Calculated properties

crystal	system	theory	remark	result
CoCp(CO)2 adsorbed on fluorinated α-Al2O3(0001), with 15.3 bridging F per nm²	coverage 0.73 per nm², intact	ωB97M-V//r²SCAN+rVV10	not checked against measurements	adsorption energy (negative if bound) -0.51 eV
benzotriazole adsorbed on bare Ge(100), with buckled dimers (p(2×2))	molecularly adsorbed at 0.78 per nm²	ωB97M-V//r²SCAN+rVV10	the same calculation in r2SCAN+rVV10 missed its lab check	adsorption energy (negative if bound) -1.53 eV
SiH4 adsorbed on the amorphous InGaZnO4 surface carrying 6.9 OH per square nanometre	molecularly adsorbed at 0.86 per nm²	HSE06-D3//r²SCAN+rVV10	not checked against measurements; one small patch, and a learned potential made the glass; the surface is metastable, as it has a lower form	adsorption energy (negative if bound) -0.42 eV
SiI4 adsorbed on α-cristobalite SiO2(101) with 4.9 single silanols per nm²	coverage 0.61 per nm², intact	ωB97M-V//r²SCAN+rVV10	the same calculation in r2SCAN+rVV10 missed its lab check	adsorption energy (negative if bound) -0.69 eV
MoF6 adsorbed on Mo(110) precovered with 5.3 NH per nm²	1.12 nm² cell	r²SCAN+rVV10//rev-vdW-DF2	the same calculation in rev-vdW-DF2 missed its lab check on clean surfaces; the layer rearranges into a higher form than its reference, and a lower one may exist	adsorption energy E_ads (negative = bound) -3.34 eV; change in adsorption energy relative to the clean surface (positive = weaker binding) 0.04 eV
SiF3N(CH3)2 on the Si/Ti-terminated C54 TiSi2(131) surface (a < b < c setting)	-	RPBE//rev-vdW-DF2	the same calculation in rev-vdW-DF2 missed its lab check	adsorption energy E_ads (negative = bound) -0.05 eV; formation energy against CH4(g), NH3(g), SiH4(g), HF(g) and H2(g) -1.69 eV
Hf(NMe2)4 adsorbed on bare bixbyite In2O3(111)	molecularly adsorbed at 0.56 per nm²	RPBE-D3//r²SCAN+rVV10	not checked against measurements	adsorption energy (negative if bound) -2.48 eV
I2 on Ni/Si-terminated NiSi(111)	-	optB88-vdW//rev-vdW-DF2	the same calculation in rev-vdW-DF2 missed its lab check; some starts fell apart, so it may be short-lived	adsorption energy E_ads (negative = bound) -1.01 eV; ΔE_form (ref. HI(g) and H2(g)) -1.05 eV
AlCl3 on the monoclinic ZrO2(-111) facet, hydroxylated with 2.3 terminal and 2.3 bridging OH per nm² and carrying 2.3 H2O per nm²	molecularly adsorbed at 0.75 per nm²	r²SCAN+rVV10	not checked against measurements; distant slab atoms move, so it may depend on the cell's size; counts from the monomer, though the vapour can be largely dimers; a bond of the surface opens	adsorption energy (negative if bound) -3.46 eV
NO/Ir(111), clean surface	molecularly adsorbed at 0.98 per nm²	r²SCAN+rVV10	this method missed its lab check	adsorption energy (negative if bound) -2.14 eV
cyclo-CH2CH2CH2CH2CH2CH2 adsorbed on Ru(10-11)	-	rev-vdW-DF2	this method missed its lab check	adsorption energy E_ads (negative = bound) -0.73 eV; ΔE_form (ref. CH4(g) and H2(g)) 3.08 eV
AlEt3 adsorbed on bare monoclinic HfO2(-111)	molecularly adsorbed at 0.76 per nm²	HSE06-D3//r²SCAN+rVV10	not checked against measurements; counts from the monomer, though the vapour can be largely dimers	adsorption energy (negative if bound) -2.86 eV
AlMe2Cl adsorbed on AlN(10-10), with one OH on each top Al and one H on each top N	molecularly adsorbed at 1.08 per nm²	RPBE-D3//r²SCAN+rVV10	not checked against measurements; counts from the monomer, though the vapour can be largely dimers; the surface is metastable, as it has a lower form	adsorption energy (negative if bound) -1.48 eV
HMe-amd adsorbed on Al/Ir-terminated IrAl(110)	HMe-amd: N,N'-dimethylacetamidine	rev-vdW-DF2	this method missed its lab check	adsorption energy E_ads (negative = bound) -1.66 eV; formation energy taking CH4(g), NH3(g) and H2(g) as reference states 2.88 eV
Co(CO)3(NO) adsorbed on bare Si(100), with buckled dimers (p(2×2))	coverage 0.85 per nm², intact	ωB97M-V//r²SCAN+rVV10	the same calculation in r2SCAN+rVV10 missed its lab check	adsorption energy (negative if bound) -2.72 eV
HCl adsorbed on bare Pt(111)	coverage 0.94 per nm², intact	r²SCAN+rVV10	this method missed its lab check; at best metastable, as a reacted form is lower in r2SCAN+rVV10	adsorption energy (negative if bound) -0.35 eV
CHF3/TiN(100) adsorption system with a bare substrate	molecularly adsorbed at 0.86 per nm²	r²SCAN+rVV10	this method missed its lab check; the program warned about an electronic state	adsorption energy (negative if bound) -0.43 eV
N2H4 adsorption on clean P4_2/mnm TiO2(110)	molecularly adsorbed at 0.87 per nm²	RPBE-D3//r²SCAN+rVV10	depends on the slab's thickness	adsorption energy (negative if bound) -1.67 eV
atomic H adsorbed on fluorinated rutile SnO2(110), with 4.7 terminal F and 4.7 bridging F per nm²	0.78/nm² coverage	rev-vdW-DF2//r²SCAN+rVV10	not checked against measurements; a self-trapped state could be lower; the gap nearly closes, so it's sensitive to the cell and method; depends on the slab's thickness	adsorption energy (negative if bound) -3.44 eV; adsorption energy relative to ½ H2 -1.01 eV
BF3/freestanding 1L-MoS2 with V_S in the top S plane at a concentration of 1 per 16 sites of that plane	molecularly adsorbed at 0.72 per nm²	RPBE-D3//r²SCAN+rVV10	not checked against measurements	adsorption energy (negative if bound) -0.19 eV
adsorbed SiCl2 on the Si-terminated (011) facet of IrSi (axes chosen so that b < a < c)	-	r²SCAN+rVV10//rev-vdW-DF2	the same calculation in rev-vdW-DF2 missed its lab check; some starts fell apart, so it may be short-lived	adsorption energy E_ads (negative = bound) -3.56 eV; formation energy taking HCl(g), SiH4(g) and H2(g) as reference states -3.47 eV
Hf(NMe2)4 adsorbed on hydroxylated wurtzite ZnO(0001), with 5.6 bridging OH per nm²	molecularly adsorbed at 0.92 per nm²	rev-vdW-DF2//r²SCAN+rVV10	not checked against measurements; the slab has an unscreened polarization field; a bond of the surface opens	adsorption energy (negative if bound) -2.68 eV
Sn(NMe2)4 adsorbed on fluorinated β-Ga2O3(010), with 2.9 terminal F and 8.7 bridging F per nm²	molecularly adsorbed at 0.73 per nm²	RPBE-D3//r²SCAN+rVV10	not checked against measurements; the surface is metastable, as it has a lower form	adsorption energy (negative if bound) -3.00 eV
PF3/Cu(111), clean surface	molecularly adsorbed at 1.14 per nm²	vdW-DF2	the same calculation in r2SCAN+rVV10 missed its lab check	adsorption energy (negative if bound) -0.25 eV
HCl/CoSi2(111) (Si-terminated, Si precoverage 16.1 nm⁻²)	surface cell area 1.12 nm²	RPBE//rev-vdW-DF2	the same calculation in rev-vdW-DF2 missed its lab check on clean surfaces	adsorption energy E_ads (negative = bound) 0.04 eV; change in adsorption energy relative to the clean surface (positive = weaker binding) 0.04 eV
Mo(N(CH3)2)4 adsorbed on Si-terminated tetragonal MoSi2(112) precovered with 15.7 Si per nm²	surface cell area 1.65 nm²	rev-vdW-DF2	this method missed its lab check on clean surfaces; the surface itself rearranges; the layer rearranges into a lower form than its reference; an adsorbed state may be short-lived; the search may have missed a lower arrangement of the layer; the layer is metastable	adsorption energy E_ads (negative = bound) -2.88 eV
HfCp2Cl2 adsorbed on β-Si3N4(0001) with 6.0 NH2 and 6.0 NH per nm²	molecularly adsorbed at 0.67 per nm²	ωB97M-V//r²SCAN+rVV10	not checked against measurements	adsorption energy (negative if bound) -0.86 eV
SiMe3(NHSiMe3) adsorbed on Si0.5Ge0.5(100)-(2×1), with one H on each dimer atom	molecularly adsorbed at 0.82 per nm²	HSE06-D3//r²SCAN+rVV10	not checked against measurements; one random arrangement of the alloy	adsorption energy (negative if bound) -0.67 eV
adsorbed CH3NH2 on Rh(111)	-	rev-vdW-DF2	this method missed its lab check	adsorption energy E_ads (negative = bound) -1.34 eV; formation energy taking CH4(g), NH3(g) and H2(g) as reference states -0.30 eV
Al(CH3CH(CH2)CH3)2(CH3CH(CH3)O) adsorbed on Al-terminated γ-TiAl(110)	-	rev-vdW-DF2	this method missed its lab check; some starts fell apart, so it may be short-lived	adsorption energy E_ads (negative = bound) -2.06 eV; ΔE_form (ref. Al(s), CH4(g), H2O(g), H2(g)) 4.41 eV